Simulation summary

Q: What does ωB97M-V/SMD//B3LYP-D4 give for the second transition state in the aqueous cleavage of the Zr-N bond of ZrF3-NH2 (a cluster model of the oxidised surface of a nitride of Zr) by H2O2 (keeping its O-O bond) (3 further explicit waters, etchant at 1 mol/L, a path on which the metal first binds the new group; at this point: 3 H transfers)?
A: The Zr–N(leaving group) Wiberg bond index is 0.32, the net atomic charge of the zirconium centre from intrinsic atomic orbitals is 1.83 e and the IAO partial charge of the leaving nitrogen atom is -0.81 e.